Simulation summary

Cs2Rb2IrO4 in C2/m by r2SCAN meta-GGA → cell volume per atom 22.9 Å^3/atom
Cm6ZrO12 in R-3, no. 148 by r2SCAN meta-GGA → cell volume per atom 14.7 Å^3/atom
HfNi2ZnAl4 in I4/mmm by r2SCAN meta-GGA → cell volume per atom 14.2 Å^3/atom
CeNiF6 in Fm-3m, no. 225 by r2SCAN+U → cell volume per atom 17.9 Å^3/atom
Sc3Ni8Rh in R3m, no. 160 by r2SCAN meta-GGA → cell volume per atom 13.0 Å^3/atom
Y2Rh5InAl2 in P4/mbm, no. 127 by r2SCAN meta-GGA → cell volume per atom 17.0 Å^3/atom
Y3Pt8Cu in R3m, no. 160 by r2SCAN meta-GGA → cell volume per atom 18.1 Å^3/atom
V2IrGa in Immm, no. 71 by r2SCAN meta-GGA → cell volume per atom 13.7 Å^3/atom
Ti6VAl5 in P2/m, no. 10 by r2SCAN meta-GGA → cell volume per atom 16.2 Å^3/atom
Ba6Tc2ON6 in R-3, no. 148 by r2SCAN meta-GGA → cell volume per atom 22.0 Å^3/atom
Fr2CuCrS4 in Fddd, no. 70 by r2SCAN+rVV10 → cell volume per atom 29.2 Å^3/atom
Pt7Ga2Sn in I4/mmm, no. 139 by r2SCAN meta-GGA → cell volume per atom 16.4 Å^3/atom